amorphous InGaZnO4 of low density (5.24 g/cm³), O atom (neighbours Ga at 1.80 Å (which has 4 O), Zn at 1.92 Å (4 O), Zn at 1.94 Å (2 O); 2.68 Å from the defect) at an O vacancy (charge 0; the missing O was bonded to 1 Ga and 2 Zn; nearest metals Zn at 1.4 Å, Zn at 1.6 Å, Ga at 1.6 Å, Zn at 3.5 Å and Ga at 3.6 Å) by HSE06 on r²SCAN geometries (remark: such values missed their lab check; a learned potential made the glass) → ¹⁷O C_Q 5.29 MHz, ηQ 0.82